Relaxed structures from a DFT study of interstitial Zn at the Ga core of the 90° Shockley partial in GaSb (F-43m)

They can include metastable forms and reference structures, such as a clean host or a free molecule. Learned potentials proposed many of the starting structures, and made any amorphous part.

The defect in the dipole's cell (Ga288Sb288Zn, charge +1, net moment 1 μB), relaxed in r2SCAN:
577
Lattice="21.2393 -21.3152 0.0118 23.7565 21.3152 -0.032 0 0 17.3492" pbc="T T T"
Sb 22.112 -18.206 0.034
Ga 24.581 -17.302 0.036
Sb 16.969 -14.645 0.026
Sb 24.478 -14.649 0.023
Ga 19.474 -13.752 0.027
Ga 26.938 -13.712 0.02
Sb 11.881 -11.11 0.032
Sb 19.44 -11.088 0.017
Sb 26.908 -11.077 0.005
Ga 14.403 -10.209 0.006
Ga 21.947 -10.205 0.012
Sb 21.981 -7.545 0.005
Ga 9.297 -6.664 0.032
Ga 16.98 -6.657 0.002
Ga 24.488 -6.654 -0.001
Ga 31.895 -6.724 0.009
Sb 31.926 -4.088 -0.002
Sb 39.185 -4.067 -0.001
Sb 9.2 -3.995 0.042
Sb 17.11 -3.991 -0.005
Sb 24.608 -3.994 -0.006
Ga 4.142 -3.102 0.036
Sb 20.018 -0.458 -0.006
Sb 41.34 -0.465 -0.004
Ga 38.829 0.397 -0.007
Sb 38.342 3.047 0.019
Sb 22.866 3.109 -0.013
Sb 8.25 3.167 0.007
Ga 25.394 4.011 -0.01
Ga 40.831 4.008 0.01
Sb 33.1 6.593 0.023
Sb 18.102 6.745 -0.005
Sb 25.507 6.668 -0.005
Ga 28.031 7.542 0.001
Ga 35.631 7.507 0.008
Ga 20.588 7.604 -0.011
Sb 13.128 10.205 -0.015
Sb 20.587 10.241 -0.002
Sb 28.063 10.206 0.002
Ga 15.615 11.067 0.02
Ga 23.075 11.125 -0.007
Ga 30.581 11.081 0.018
Sb 23.025 13.776 -0.006
Sb 30.546 13.752 0.007
Ga 18.044 14.609 -0.008
Ga 25.517 14.66 -0.004
Sb 25.406 17.316 -0.006
Ga 20.388 18.192 -0.003
Ga 34.407 -3.272 0.142
Sb 3.768 -0.447 0.133
Ga 1.222 0.453 0.06
Ga 8.463 0.51 0.11
Ga 33.081 3.898 0.06
Sb 15.579 13.698 0.057
Sb 34.877 -0.71 0.553
Zn 11.806 0.613 1.837
Ga 13.163 -6.599 2.12
Sb 13.217 -3.909 2.068
Ga 15.818 -3.05 2.114
Sb 37.509 -0.571 2.061
Sb 31.079 -0.5 2.115
Sb 16.235 -0.395 2.136
Sb 23.731 -0.445 2.145
Ga 18.792 0.461 2.135
Ga 26.285 0.457 2.091
Sb 26.644 3.103 2.146
Sb 11.85 3.214 2.075
Ga 14.313 4.118 2.138
Ga 9.408 7.612 2.125
Sb 18.381 -18.198 2.199
Ga 20.865 -17.293 2.203
Sb 20.747 -14.64 2.191
Sb 28.184 -14.604 2.172
Ga 15.654 -13.805 2.196
Ga 23.236 -13.752 2.189
Sb 15.65 -11.115 2.184
Sb 23.196 -11.098 2.178
Sb 30.625 -11.082 2.152
Ga 33.126 -10.268 2.161
Ga 10.619 -10.188 2.206
Ga 18.171 -10.212 2.188
Ga 25.683 -10.199 2.178
Sb 33.114 -7.649 2.159
Sb 10.623 -7.491 2.2
Sb 18.21 -7.537 2.187
Sb 25.709 -7.55 2.168
Ga 20.738 -6.659 2.175
Ga 28.203 -6.675 2.158
Sb 5.452 -3.97 2.211
Sb 20.864 -3.995 2.177
Sb 28.297 -4.021 2.156
Ga 30.791 -3.157 2.172
Ga 37.994 -3.165 2.175
Ga 23.393 -3.094 2.16
Ga 42.513 0.464 2.166
Sb 4.587 3.104 2.193
Sb 19.156 3.108 2.163
Ga 36.949 3.839 2.187
Ga 21.661 4.008 2.159
Ga 29.217 3.96 2.155
Ga 7.01 4.078 2.169
Sb 29.299 6.635 2.162
Sb 36.886 6.553 2.171
Sb 14.348 6.74 2.164
Sb 21.769 6.665 2.161
Ga 31.845 7.49 2.205
Ga 16.845 7.567 2.168
Ga 24.271 7.565 2.163
Sb 16.852 10.199 2.182
Sb 24.307 10.225 2.165
Sb 31.865 10.186 2.185
Ga 19.33 11.099 2.167
Ga 26.813 11.115 2.168
Sb 19.284 13.744 2.167
Sb 26.785 13.779 2.169
Ga 21.761 14.641 2.164
Ga 29.293 14.677 2.179
Sb 21.647 17.29 2.158
Ga 24.115 18.194 2.161
Sb 23.776 20.852 2.178
Ga 35.585 -6.782 2.259
Sb 35.566 -4.158 2.325
Ga 7.96 -3.03 2.253
Ga 5.078 0.464 2.283
Sb 34.298 2.986 2.271
Sb 7.685 -0.358 2.471
Ga 33.547 0.414 2.525
Sb 12.598 -0.465 4.045
Ga 29.873 0.437 4.247
Ga 38.771 0.444 4.209
Sb 19.446 -11.096 4.35
Sb 26.904 -11.113 4.343
Ga 14.392 -10.178 4.344
Ga 21.952 -10.212 4.346
Ga 29.384 -10.241 4.328
Sb 21.986 -7.554 4.338
Sb 29.381 -7.614 4.328
Sb 14.408 -7.483 4.326
Ga 31.88 -6.836 4.325
Ga 24.488 -6.656 4.335
Ga 16.946 -6.6 4.341
Sb 31.886 -4.223 4.316
Sb 24.605 -4.002 4.325
Sb 39.212 -4.048 4.346
Sb 17.029 -3.917 4.34
Ga 12.028 -3.057 4.293
Ga 19.607 -3.078 4.33
Ga 27.112 -3.113 4.323
Sb 27.383 -0.46 4.3
Sb 41.316 -0.463 4.318
Ga 1.243 0.459 4.35
Ga 22.494 0.461 4.319
Sb 15.437 3.116 4.295
Sb 22.871 3.106 4.323
Sb 30.44 3.054 4.349
Sb 38.336 3.083 4.347
Ga 17.936 3.998 4.325
Ga 25.403 4.006 4.314
Ga 40.842 4.006 4.33
Ga 10.657 4.158 4.29
Sb 18.037 6.648 4.333
Sb 25.518 6.669 4.324
Sb 10.655 6.772 4.281
Ga 20.53 7.544 4.327
Ga 35.631 7.493 4.345
Ga 13.135 7.614 4.333
Ga 28.043 7.555 4.324
Sb 13.126 10.233 4.334
Sb 20.56 10.194 4.329
Sb 28.085 10.228 4.331
Ga 23.048 11.097 4.333
Ga 30.607 11.128 4.343
Sb 23.008 13.751 4.334
Sb 30.607 13.816 4.341
Ga 18.053 14.624 4.342
Ga 25.498 14.641 4.334
Sb 25.381 17.296 4.331
Ga 20.417 18.201 4.33
Sb 22.122 -18.203 4.369
Ga 24.593 -17.3 4.375
Sb 16.975 -14.65 4.359
Sb 24.477 -14.652 4.358
Ga 19.481 -13.757 4.358
Ga 26.95 -13.755 4.357
Sb 11.88 -11.121 4.367
Ga 9.371 -6.533 4.377
Sb 9.38 -3.823 4.39
Ga 4.108 -3.12 4.368
Sb 3.754 -0.46 4.377
Sb 19.92 -0.427 4.357
Ga 15.086 0.466 4.355
Sb 8.207 3.238 4.356
Ga 33.069 3.876 4.446
Sb 33.096 6.576 4.402
Ga 15.624 11.055 4.357
Sb 15.603 13.679 4.388
Ga 34.305 -3.288 4.495
Ga 8.797 0.679 4.762
Sb 33.845 -0.693 4.988
Ga 11.049 0.642 5.832
Sb 31.192 -0.66 6.248
Sb 37.716 -0.486 6.429
Sb 11.823 3.142 6.406
Sb 18.368 -18.204 6.537
Ga 20.859 -17.304 6.54
Sb 20.742 -14.648 6.531
Sb 28.185 -14.606 6.538
Ga 23.234 -13.762 6.529
Ga 15.704 -13.75 6.524
Sb 15.674 -11.078 6.509
Sb 23.19 -11.107 6.518
Sb 30.631 -11.088 6.496
Ga 10.62 -10.187 6.534
Ga 18.189 -10.191 6.51
Ga 25.678 -10.214 6.51
Ga 33.121 -10.24 6.515
Sb 25.699 -7.566 6.504
Sb 33.113 -7.616 6.519
Sb 10.626 -7.49 6.54
Sb 18.22 -7.524 6.495
Ga 20.745 -6.651 6.498
Ga 28.195 -6.709 6.503
Ga 13.162 -6.587 6.519
Sb 28.264 -4.066 6.495
Sb 5.414 -4.013 6.528
Sb 20.866 -3.992 6.484
Sb 13.211 -3.9 6.523
Ga 30.752 -3.253 6.462
Ga 7.902 -3.062 6.538
Ga 23.394 -3.095 6.488
Ga 37.972 -3.15 6.503
Ga 15.796 -3.013 6.544
Sb 23.717 -0.446 6.478
Ga 18.662 0.457 6.546
Ga 26.234 0.477 6.471
Ga 42.548 0.462 6.472
Sb 4.589 3.115 6.534
Sb 19.129 3.094 6.494
Sb 26.62 3.117 6.492
Ga 14.299 4.033 6.476
Ga 21.643 3.995 6.486
Ga 29.176 3.999 6.486
Ga 37.048 3.985 6.531
Ga 7.029 4.076 6.546
Sb 14.335 6.673 6.482
Sb 21.759 6.654 6.494
Sb 29.282 6.663 6.502
Sb 36.951 6.653 6.515
Ga 16.824 7.541 6.503
Ga 24.265 7.548 6.492
Ga 31.822 7.53 6.536
Ga 9.418 7.597 6.469
Sb 16.845 10.18 6.522
Sb 24.299 10.207 6.499
Sb 31.857 10.212 6.519
Ga 19.328 11.074 6.498
Ga 26.805 11.091 6.501
Sb 19.296 13.718 6.495
Sb 26.768 13.753 6.501
Ga 21.764 14.644 6.504
Ga 29.272 14.642 6.504
Sb 21.659 17.298 6.501
Ga 24.129 18.204 6.506
Sb 23.839 20.868 6.508
Ga 35.6 -6.786 6.564
Sb 35.574 -4.159 6.616
Sb 7.315 -0.444 6.643
Ga 4.839 0.454 6.587
Sb 34.529 3.05 6.617
Sb 16.053 -0.349 6.683
Ga 35.274 0.477 6.882
Sb 11.029 -0.435 8.294
Ga 30.128 0.444 8.51
Ga 11.697 -3.03 8.581
Sb 20.005 -0.456 8.637
Sb 27.54 -0.456 8.566
Ga 38.902 0.427 8.58
Ga 22.522 0.463 8.636
Sb 30.479 3.086 8.624
Ga 10.674 4.1 8.58
Sb 10.652 6.721 8.627
Ga 13.134 7.574 8.645
Sb 22.123 -18.204 8.714
Ga 24.594 -17.301 8.71
Sb 16.972 -14.641 8.699
Sb 24.488 -14.647 8.7
Ga 19.478 -13.748 8.696
Ga 26.952 -13.712 8.693
Sb 11.88 -11.103 8.708
Sb 19.44 -11.085 8.685
Sb 26.92 -11.073 8.684
Ga 14.403 -10.207 8.684
Ga 21.948 -10.203 8.682
Ga 29.415 -10.215 8.673
Sb 29.43 -7.569 8.674
Sb 14.444 -7.529 8.661
Sb 21.981 -7.543 8.671
Ga 24.487 -6.652 8.669
Ga 31.918 -6.694 8.68
Ga 9.293 -6.64 8.707
Ga 16.977 -6.648 8.672
Sb 39.205 -4.09 8.653
Sb 9.2 -3.975 8.713
Sb 17.099 -3.984 8.656
Sb 24.608 -3.993 8.658
Sb 31.966 -4.047 8.673
Ga 4.137 -3.111 8.713
Ga 19.65 -3.104 8.661
Ga 27.12 -3.095 8.652
Sb 41.392 -0.463 8.653
Ga 1.239 0.455 8.749
Sb 8.265 3.107 8.682
Sb 22.86 3.108 8.658
Sb 38.351 3.058 8.691
Sb 15.527 3.238 8.665
Ga 33.084 3.9 8.725
Ga 25.388 4.011 8.66
Ga 40.844 4.014 8.682
Ga 18.007 4.066 8.662
Sb 33.1 6.596 8.692
Sb 18.072 6.697 8.669
Sb 25.503 6.668 8.667
Ga 28.028 7.542 8.674
Ga 35.628 7.516 8.678
Ga 20.558 7.576 8.664
Sb 13.127 10.196 8.653
Sb 20.574 10.221 8.672
Sb 28.062 10.206 8.676
Ga 15.613 11.059 8.689
Ga 23.064 11.11 8.669
Ga 30.579 11.086 8.69
Sb 15.584 13.691 8.726
Sb 23.02 13.763 8.673
Sb 30.547 13.756 8.681
Ga 18.055 14.587 8.658
Ga 25.512 14.651 8.674
Sb 25.402 17.307 8.675
Ga 20.403 18.187 8.668
Ga 34.47 -3.26 8.831
Sb 3.767 -0.455 8.803
Ga 8.563 0.43 8.788
Ga 14.943 0.679 8.963
Sb 34.993 -0.68 9.313
Ga 12.678 0.644 10.023
Sb 37.605 -0.649 10.616
Sb 13.226 -3.864 10.697
Ga 26.301 0.461 10.746
Sb 11.919 3.14 10.693
Sb 28.19 -14.619 10.849
Sb 23.195 -11.094 10.849
Sb 30.635 -11.12 10.839
Ga 33.123 -10.272 10.825
Ga 25.682 -10.194 10.849
Sb 33.11 -7.652 10.83
Sb 25.71 -7.544 10.839
Ga 20.74 -6.663 10.843
Ga 28.205 -6.665 10.83
Ga 13.169 -6.559 10.786
Sb 20.871 -4 10.834
Sb 28.299 -4.011 10.824
Ga 38.002 -3.262 10.842
Ga 23.398 -3.093 10.825
Ga 30.796 -3.149 10.843
Ga 15.856 -3.044 10.804
Sb 31.086 -0.492 10.769
Sb 16.423 -0.426 10.846
Sb 23.756 -0.446 10.785
Ga 18.917 0.46 10.839
Ga 42.502 0.468 10.846
Sb 19.163 3.112 10.829
Sb 26.65 3.107 10.812
Ga 36.933 3.85 10.848
Ga 21.662 4.013 10.831
Ga 29.221 3.962 10.825
Ga 7.027 4.062 10.81
Ga 14.315 4.171 10.798
Sb 29.302 6.638 10.833
Sb 36.884 6.561 10.84
Sb 21.771 6.667 10.833
Sb 14.364 6.774 10.834
Ga 9.429 7.56 10.808
Ga 16.861 7.58 10.838
Ga 24.272 7.565 10.837
Sb 24.306 10.223 10.841
Ga 19.335 11.102 10.842
Ga 26.811 11.111 10.843
Sb 19.287 13.745 10.845
Sb 26.782 13.773 10.846
Ga 21.762 14.641 10.841
Sb 21.645 17.292 10.838
Ga 24.113 18.194 10.839
Sb 18.384 -18.195 10.873
Ga 20.869 -17.29 10.875
Sb 20.745 -14.637 10.864
Ga 15.654 -13.805 10.868
Ga 23.235 -13.748 10.859
Sb 15.651 -11.116 10.859
Ga 10.622 -10.172 10.879
Ga 18.173 -10.216 10.857
Sb 10.632 -7.471 10.869
Sb 18.214 -7.542 10.851
Ga 35.588 -6.812 10.934
Sb 5.442 -3.983 10.889
Ga 7.948 -3.051 10.925
Sb 34.286 3.002 10.948
Sb 4.594 3.102 10.874
Ga 31.846 7.499 10.874
Sb 16.859 10.207 10.853
Sb 31.869 10.195 10.856
Ga 29.289 14.668 10.854
Sb 23.766 20.852 10.859
Sb 35.56 -4.187 11.02
Ga 5.04 0.457 10.956
Sb 7.615 -0.39 11.097
Ga 33.548 0.429 11.217
Sb 12.71 -0.383 12.568
Ga 12.071 -2.983 12.92
Ga 29.884 0.432 12.92
Ga 38.638 0.441 12.923
Sb 15.463 3.131 12.941
Ga 10.676 4.038 12.862
Sb 22.117 -18.202 13.044
Ga 24.587 -17.295 13.042
Sb 16.966 -14.657 13.032
Sb 24.47 -14.648 13.03
Ga 19.474 -13.762 13.031
Ga 26.943 -13.754 13.019
Sb 11.882 -11.116 13.038
Sb 19.442 -11.1 13.023
Sb 26.9 -11.112 13.013
Ga 14.392 -10.172 13.015
Ga 21.948 -10.214 13.018
Ga 29.382 -10.246 12.994
Sb 21.984 -7.555 13.01
Sb 29.377 -7.616 12.998
Sb 14.414 -7.476 12.985
Ga 31.876 -6.842 12.999
Ga 24.486 -6.654 13.006
Ga 16.962 -6.625 13.017
Ga 9.385 -6.513 13.047
Sb 31.876 -4.228 12.989
Sb 39.201 -4.059 13.046
Sb 17.067 -3.952 13.005
Sb 24.605 -3.998 12.994
Ga 4.103 -3.124 13.044
Ga 19.643 -3.094 13.003
Ga 27.11 -3.104 12.99
Sb 20.074 -0.452 13.012
Sb 27.386 -0.452 12.967
Sb 41.219 -0.464 12.951
Ga 1.217 0.459 13.036
Ga 15.205 0.465 12.991
Ga 22.601 0.463 12.99
Sb 22.895 3.114 12.987
Sb 30.439 3.054 13.024
Sb 38.313 3.089 13.007
Sb 8.192 3.23 13.042
Ga 17.956 4.011 12.991
Ga 25.42 4.012 12.986
Ga 40.835 3.997 13.001
Sb 10.686 6.686 12.973
Sb 18.052 6.66 13.004
Sb 25.528 6.675 12.996
Ga 35.63 7.497 13.019
Ga 13.136 7.628 12.991
Ga 20.543 7.552 13.001
Ga 28.052 7.56 12.998
Sb 13.115 10.242 13.005
Sb 20.564 10.202 13.006
Sb 28.093 10.233 13.005
Ga 15.622 11.043 13.03
Ga 23.052 11.1 13.009
Ga 30.616 11.136 13.017
Sb 23.007 13.754 13.011
Sb 30.619 13.826 13.013
Ga 18.048 14.612 13.022
Ga 25.497 14.64 13.01
Sb 25.376 17.295 13.01
Ga 20.399 18.202 13.002
Sb 9.409 -3.795 13.053
Sb 3.725 -0.466 13.054
Ga 33.059 3.894 13.125
Sb 33.092 6.589 13.074
Sb 15.599 13.665 13.069
Ga 34.292 -3.291 13.179
Ga 8.626 0.653 13.365
Sb 33.798 -0.697 13.649
Ga 10.953 0.621 14.276
Sb 31.172 -0.675 14.939
Ga 30.735 -3.271 15.138
Ga 42.46 0.451 15.143
Ga 14.376 4.124 15.111
Sb 14.352 6.743 15.149
Ga 9.416 7.585 15.121
Sb 18.352 -18.207 15.21
Ga 20.846 -17.308 15.211
Sb 20.731 -14.652 15.206
Sb 28.175 -14.59 15.206
Ga 15.7 -13.752 15.2
Ga 23.224 -13.764 15.203
Sb 15.673 -11.079 15.181
Sb 23.183 -11.109 15.192
Sb 30.629 -11.098 15.157
Ga 10.626 -10.183 15.208
Ga 18.191 -10.2 15.189
Ga 25.67 -10.216 15.18
Ga 33.116 -10.244 15.192
Sb 25.691 -7.568 15.176
Sb 33.103 -7.623 15.196
Sb 10.637 -7.482 15.209
Sb 18.227 -7.536 15.176
Ga 35.591 -6.795 15.24
Ga 20.751 -6.659 15.178
Ga 28.184 -6.709 15.17
Ga 13.176 -6.575 15.178
Sb 28.246 -4.066 15.165
Sb 5.418 -4.013 15.202
Sb 20.881 -4 15.167
Sb 13.241 -3.872 15.159
Ga 7.918 -3.083 15.203
Ga 23.408 -3.095 15.168
Ga 37.942 -3.149 15.195
Ga 15.852 -3.049 15.206
Sb 37.638 -0.49 15.158
Sb 16.312 -0.4 15.201
Sb 23.75 -0.447 15.178
Ga 18.859 0.466 15.17
Ga 26.262 0.476 15.16
Sb 4.577 3.121 15.204
Sb 11.888 3.139 15.173
Sb 19.174 3.116 15.152
Sb 26.626 3.119 15.17
Ga 21.68 4.01 15.153
Ga 29.18 4 15.165
Ga 37.037 3.979 15.214
Ga 7.008 4.1 15.219
Sb 36.949 6.648 15.187
Sb 21.777 6.667 15.167
Sb 29.286 6.665 15.178
Ga 31.825 7.535 15.215
Ga 16.855 7.568 15.172
Ga 24.28 7.556 15.166
Sb 16.854 10.199 15.199
Sb 24.307 10.214 15.173
Sb 31.862 10.218 15.194
Ga 19.336 11.09 15.175
Ga 26.813 11.096 15.174
Sb 19.293 13.732 15.181
Sb 26.773 13.757 15.175
Ga 29.278 14.641 15.175
Ga 21.761 14.655 15.177
Sb 21.648 17.31 15.177
Ga 24.119 18.21 15.179
Sb 23.779 20.87 15.174
Sb 35.551 -4.173 15.298
Sb 7.283 -0.462 15.326
Ga 4.808 0.462 15.254
Sb 34.512 3.065 15.287
Ga 35.171 0.48 15.556
Ga 12.918 1.066 16.675
Sb 10.896 -0.597 16.895
Ga 30.129 0.443 17.207
Ga 29.4 -10.219 17.33
Sb 29.409 -7.58 17.339
Sb 14.443 -7.527 17.329
Ga 11.744 -3.159 17.276
Ga 19.663 -3.106 17.341
Ga 27.12 -3.098 17.335
Sb 27.544 -0.458 17.264
Ga 22.535 0.463 17.333
Ga 15.28 0.785 17.321
Sb 30.477 3.085 17.305
Sb 15.613 3.37 17.32
Ga 18.108 4.129 17.331
Ga 10.659 4.162 17.306
Sb 10.645 6.771 17.296
Ga 13.14 7.585 17.331
